Calculated properties

Q: What does harmonic transition-state theory on rev-vdW-DF2 give for the reaction Al(C2H5)Cl* → Al(C2H5)* + Cl* on Al-terminated Al3Ta(110) (remark: this method missed its lab check on barriers; no saddle was found on the path)?
A: The log10 of the forward rate constant in s⁻¹ (200 °C) is 8.3, the log10 of the forward rate constant in s⁻¹ (300 °C) is 9.3 and the log10 of the forward rate constant in s⁻¹ (400 °C) is 9.9.

Task: estimate the transition-state theory on r2SCAN+rVV10 result for the reaction Ti-O + H2O → Ti-OH + H-O of one molecule with one Ti-O bond in amorphous-phase SrTiO₃ (one scissile bond (1.8 Å, chosen for a low TS), attacked Ti center bound to 5 O, leaving-group O to 1 Ti and 3 Sr at 100°, 100° and 106° to the scissile bond) (remark: not checked against measurements; a learned potential made the glass; other bonds change too; the search is unsure in glasses with a metal; includes the molecule's move from another atom, where it may react more easily; rough, as the saddle's unstable mode wasn't resolved; the attacked bond doesn't fully break; a higher saddle may lie on the way; no tunnelling or back reaction).
Answer: log10 of the rate constant in s⁻¹ (once the molecule is beside the bond, 400 °C) 11.0 and log10 of the rate constant in s⁻¹ (once the molecule is beside the bond, 900 °C) 12.1

Q: What does RPBE//r2SCAN+rVV10 give for the removal of one surface atom as SiBr2(g) on Si(100) 2×1 with both atoms of every dimer bearing one H, and Br in place of 6.8 H per nm² (1.18 nm^2 surface supercell) (remark: not checked against measurements; an upper bound)?
A: The removal energy (at the easiest site found, with any ligands taken from the surface) is 3.72 eV.

Task: estimate the HSE06 on r2SCAN geometries result for an O atom (bonded to 1 Ga and 3 Zn at 1.90 to 2.24 Å) in amorphous Ga-Zn oxide (Ga:Zn = 1:1) (defect-free, quenched sample 2) (remark: such values missed their lab check; a learned potential made the glass).
Answer: quadrupole coupling C_Q of ¹⁷O 3.45 MHz

Task: estimate the ωB97X-D3(BJ) result for gaseous Ru(dmpd)⁺ (singlet, cation of: (2,4-dimethylpentadienyl)ruthenium).
Answer: Hirshfeld charge on the Ru atom 0.61 e and Hirshfeld charge on the 2,4-dimethylpentadienyl ligand 0.39 e

Task: estimate the RPBE on r2SCAN geometries result for Cu diffusing by the vacancy mechanism in CNTi₂ (I4₁/amd) (ordered compound, not a random alloy, X_Ti–V_Ti pair (X = migrating atom)) (remark: not checked against measurements).
Answer: solute-vacancy binding energy (positive if they attract) -0.04 eV

Q: What does PBE0-D3(BJ)//ωB97X-D3(BJ) give for the Zn(NH₂) + Cl channel of gas-phase ZnCl(NH₂) dissociation (remark: not checked against measurements)?
A: The bond dissociation energy at 0 K is 4.53 eV.

Task: estimate the B3LYP-D4/C-PCM result for the second transition state in the aqueous cleavage of the Ta-O bond of TaO(OH)2-OTaO(OH)2 (a cluster model of Ta2O5) by H2PO4⁻ (3 further explicit waters, etchant at 1 mol/L, a path on which the metal first binds the new group; at this point: H transfer).
Answer: Ta-O distance (bond to the leaving group) 2.124 Å and magnitude of the imaginary frequency 782 cm-1

Task: estimate the r2SCAN+rVV10 result for a 3-atom Ir cluster on bare C54-TiSi2(001) (lowest form found, including any reaction with the surface) (remark: this method missed its lab check; may include a change of the surface itself; it reacts with the surface, and a lower structure may well be missing; the thin slab distorts; the surface is metastable, as it has a lower form).
Answer: binding energy per atom against isolated adatoms (positive if bound) -0.39 eV, energy per atom relative to the bulk metal -0.76 eV and binding energy per atom against free atoms (positive if bound) 8.34 eV

Task: estimate the r2SCAN + transition-state theory with a kT/h prefactor result for a regular O atom near the interface of amorphous HfO2 on amorphous InGa3Zn2O8 (2.0 Å into the amorphous HfO2 from interface 2, total charge +1, reaction: O-H → H on another O, sought towards the channel's middle) (remark: one path at one site in one model; not checked against measurements).
Answer: log10 of the zero-point-corrected forward rate per second (at 125 °C) 1.4, log10 of the zero-point-corrected forward rate per second (at 400 °C) 6.3, log10 of the zero-point-corrected reverse rate per second (at 125 °C) 7.9 and log10 of the zero-point-corrected reverse rate per second (at 400 °C) 10.2

Q: What does r2SCAN+rVV10 give for a 2-atom In cluster on bare monoclinic HfO2(-111) (lowest flat-lying form)?
A: The shortest In-In distance within the cluster is 3.03 Å, the shortest distance to a surface O atom is 2.44 Å, the net Bader charge on the cluster is 0.36 e, the net Hirshfeld spin moment on the cluster is 0.0 μB and the adhesion energy against the free cluster frozen in this shape (positive if bound) is 2.11 eV.

Q: What does DD-RSH-CAM give for the B_F defect in rhombohedral yttrium oxide fluoride (remark: the carriers may be the host's own; a charge may not be stable; the host's gap may be too wide)?
A: The transition level above valence band (-2/-3) is 7.27 eV, the transition level below conduction band (-2/-3) is 1.26 eV, the transition level above valence band (-3/-4) is 7.70 eV and the transition level below conduction band (-3/-4) is 0.82 eV.

Q: What does B2GP-PLYP-D3(BJ)//ωB97X-D3(BJ) give for neutral loss of SiCl₃ on electron ionization of gaseous Zn(SiCl₃)Cl (products: ZnCl⁺ + SiCl₃ + 2 e⁻) (remark: not checked against measurements)?
A: The thermochemical threshold energy at 0 K is 11.95 eV.

Task: estimate the HSE06-D3(BJ)//r2SCAN+rVV10 result for the etch step (*N)2SiF2 + FNO(g) → (*N)SiF3 + *N(NO) (FNO breaking the Si-N back bond; once the site has reacted with 1 HF; the site also has a dative bond to *NH2) on β-Si₃N₄(0001) with 6.0 × 10^14 cm⁻² NH₂ and 6.0 × 10^14 cm⁻² NH (1.50 nm^2 surface supercell) (remark: not checked against measurements).
Answer: adsorption energy before reaction (negative if bound) -0.33 eV and reaction energy (from the separated reactants to the product) -0.73 eV

Q: What does RPBE give for W at the Σ13 symmetric tilt grain boundary of hcp Ru with boundary plane (314̄0) and tilt axis [0001] (A = 0.83 nm² per solute) (remark: only its sign in r2SCAN was checked against measurements; the host has moments that may be an artifact)?
A: The Rice-Wang change in the work of separation per solute atom (negative if embrittling) (solute at its most stable site on either fracture surface) is -0.06 eV.

Q: What does HISS give for hydrogen interstitial defect in a-In-Ga-O, In/Ga = 1/1 (E_F at CBM, ½H₂ as reference state, 180-atom structure no. 3) (remark: a learned potential made the glass; not checked against measurements; includes a lasting rearrangement of the glass)?
A: The formation energy at the most stable site (charge -1, as a hydroxyl beside two trapped electrons) is 0.23 eV.

Q: What does HSE06 on r2SCAN geometries give for a Zn atom (neighbours O at 1.93, 1.98 and 2.03 Å; H at 1.73 Å; nearest metal Zn at 3.04 Å; 1.73 Å from the defect) at an O vacancy holding one H (charge 0; as H on metal; the missing O was bonded to 1 Ga and 3 Zn; nearest metals Ga at 1.8 Å, Zn at 1.9 Å, Zn at 2.4 Å, Zn at 2.7 Å and Ga at 2.9 Å) in amorphous indium gallium zinc oxide with an atomic ratio of In:Ga:Zn = 1:3:6 (remark: a learned potential made the glass; it may ionize in a larger cell; this form is never the stable one in HSE06)?
A: The net s spin on the atom (in its PAW sphere) is 0.020 electrons, the net p spin on the atom (in its PAW sphere) is 0.019 electrons and the net d spin on the atom (in its PAW sphere) is 0.004 electrons.

Task: estimate the harmonic transition-state theory on r2SCAN+rVV10//rev-vdW-DF2 result for the reaction Al(CH3)2(Cp)* → Al(CH3)2* + (Cp)* on Al/Ni-terminated NiAl(110) (remark: the same calculation in rev-vdW-DF2 missed its lab check on barriers; no saddle was found on the path).
Answer: log10 of the backward rate constant in s⁻¹ (300 °C, per site at unit coverages) 10.1 and log10 of the reaction probability per collision from the gas (300 °C) 0.0

Task: estimate the r2SCAN+rVV10 on rescaled rev-vdW-DF2 geometries result for Ag in place of one Cu atom 3.6 Å below the Cu(100) surface (remark: the same calculation in rev-vdW-DF2 missed its lab check on pure metals).
Answer: substitution energy (Ag taken from solid Ag, Cu returned to solid Cu) 0.52 eV and segregation energy (from the like site 5.4 Å deep, negative if this site is favored) 0.00 eV

Task: estimate the r2SCAN on r2SCAN+rVV10 geometries result for one triplet O2 molecule in non-crystalline silicon oxycarbide containing 9 atom % C but no H (simulation cell Si₄₂C₁₀O₆₄) (lowest-energy site in one cell, centered 3.1 Å from the nearest atom of the pristine glass, shortest O–O contact 3.02 Å) (remark: not checked against measurements; the glass is a bond-switching model; the search can miss sites where the gas takes an electron or reacts).
Answer: solution energy (from the free gas, negative if bound) -0.09 eV

Task: estimate the harmonic transition-state theory on rev-vdW-DF2 result for the reaction TaH3Cp2* + H* → TaH3(Cp)* + CpH* on Si-terminated TaSi2(10-12) (remark: this method missed its lab check on barriers; a lower path, on which other bonds change too, may exist; only an estimate, as no saddle converged; further bonds break past the saddle).
Answer: log10 of the forward rate constant in s⁻¹ (200 °C, per site at unit coverages) -3.9, log10 of the forward rate constant in s⁻¹ (300 °C, per site at unit coverages) -0.9 and log10 of the forward rate constant in s⁻¹ (400 °C, per site at unit coverages) 1.2

Q: What does LDA on r2SCAN+rVV10 geometries give for a shorted capacitor of polar (Pca21) Hf0.5Zr0.5O2 (111) between N-ended VN(111) electrodes (6 cation planes thick, ordered alloy, rock-salt VN strained to fit the film, abrupt single-domain model, polarization counted from cubic fluorite) (remark: the same calculation in HSE06 missed its lab check; the electrode is strained by up to 6.9%; an electrode reconstructed)?
A: The electron barrier (interface that the polarization points away from) is 1.36 eV, the electron barrier (interface that the polarization points toward) is 1.25 eV, the hole barrier (interface that the polarization points away from) is 2.59 eV and the hole barrier (interface that the polarization points toward) is 2.70 eV.

Q: What does r2SCAN give for an In atom (neighbours O at 2.06, 2.13, 2.16, 2.20, 2.30 and 2.32 Å; nearest metal Ga at 3.04 Å; 4.37 Å from the defect) at an O vacancy (charge +1; the missing O was bonded to 1 In and 2 Ga; nearest metals Ga at 1.7 Å, In at 2.1 Å, Ga at 2.4 Å, Ga at 2.7 Å and Ga at 3.5 Å) in amorphous In-Ga oxide (In:Ga = 3:1) (remark: a learned potential made the glass; this form is never the stable one in HSE06)?
A: The net s spin on the atom (in its PAW sphere) is 0.003 electrons, the net p spin on the atom (in its PAW sphere) is 0.000 electrons and the net d spin on the atom (in its PAW sphere) is 0.000 electrons.

Task: estimate the PBE0-D3(BJ)//ωB97X-D3(BJ) result for the gas-phase DEA reaction e⁻ + HfF → Hf + F⁻ (remark: not checked against measurements; an atom's spin-orbit lowering may be too small).
Answer: thermochemical threshold energy at 0 K 3.53 eV

Q: What does G0W0@r2SCAN + r2SCAN+rVV10 relaxation energies give for As on Mo's site in 2H-MoSe2 (P63/mmc) (remark: not converged with the cell's size; not checked against measurements)?
A: The transition level above valence band (0/-1) is 0.57 eV.

Task: estimate the PBE0-D3(BJ) result for gaseous ZnMe2(thf) (thf: tetrahydrofuran).
Answer: Zn-C distance (centre to ligand) 1.942 Å, Zn-O distance (centre to ligand) 2.422 Å, intrinsic atomic orbital charge on the central Zn 1.21 e and Bader charge on the central Zn 0.87 e

Q: What does ωB97M-V/C-PCM//B3LYP-D4 with no outer waters give for the formation of [Ge(HO₂)₂(OH)₄]²⁻ from [Ge(HO₂)(OH)₅]²⁻ and H₂O₂ in aqueous solution with release of H₂O (ligand, in any protonation state: peroxide) (remark: not checked against measurements, and ωB97M-V/SMD's mean absolute error on binding constants is 8.1 log units)?
A: The log10 of the equilibrium constant at 25 °C is 4.8.

Q: What does PBE0-D3(BJ)//ωB97X-D3(BJ) give for gaseous CoBr (name: cobalt monobromide) (remark: not checked against measurements)?
A: The adiabatic ionization energy is 8.46 eV and the vertical electron affinity is 1.41 eV.

Task: estimate the r2SCAN on r2SCAN+rVV10 geometries result for one H2O molecule in a-Si:H with 10 at.% H (H₁₂Si₁₀₈ model) (lowest-energy site in one cell, centered 2.54 Å from the nearest atom of the pristine glass, shortest H–H contact 1.83 Å) (remark: not checked against measurements; a learned potential made the glass; for the intact gas, which may also react with the glass).
Answer: solution energy (from the free gas, negative if bound) -0.35 eV

Q: What does transition-state theory on rev-vdW-DF2//r2SCAN+rVV10 give for the reaction C4H9S* + H2O → BuSH + OH* at a full inhibitor layer of butanethiol (bound by BuSH + OH* → C4H9S* + H2O; 4.1 per nm²) on amorphous WO₃ with an OH density of 4.1 nm⁻², as a model of native W oxide (1.46 nm² periodic slab, gas held at 10 Pa) (remark: r2SCAN+rVV10 missed its lab check on layers' densities and losses; one patch of a glass that a learned potential made; with estimated vibrations)?
A: The Arrhenius activation energy of desorption of the gaseous product (250 °C) is 0.48 eV and the log10 of the rate constant of desorption of the gaseous product in s⁻¹ (250 °C) is 11.8.

Q: What does ωB97M-V/SMD//B3LYP-D4 with no outer waters give for the aqueous conversion of [Fe(H3SiO4)(H2O)5]⁺ (octahedral, quintet, ligand bound by 1 O, protonated at O ×3) to [Fe(H3SiO4)(H2O)4]⁺ (trigonal bipyramidal, quintet, ligand bound by 1 O, protonated at O ×3) (balanced by liquid water; ligand, in any protonation state: silicate) (remark: not checked against measurements)?
A: The standard Gibbs energy change at 25 °C is 4.9 kJ/mol.

Q: What does LAK on r2SCAN geometries give for an O atom (bonded to 1 In, 1 Ga and 2 Zn; to 1 In, 1 Ga and 1 Zn without the defect; 3.53 Å from the defect) at interstitial H (charge -1; as a hydroxyl; nearest metals Ga at 2.5 Å, Zn at 2.7 Å, In at 2.8 Å, Ga at 3.4 Å and Zn at 3.6 Å) in amorphous indium gallium zinc oxide with an atomic ratio of In:Ga:Zn = 1:1:4 (remark: such values missed their lab check; a learned potential made the glass; metals trap two of the electrons, and in HSE06 such forms are almost never as stable as charge +1; includes a lasting rearrangement of the glass; the sign means little, as η is near 1)?
A: The quadrupole coupling C_Q of ¹⁷O is -2.61 MHz.